Calculated properties

Crystal; Space group; Functional; Lowest optical-branch frequency at the BZ center (negative for an imaginary mode) [cm^-1]
ordered In0.5Ga0.5Bi; P3m1, trigonal; LDA; 20.91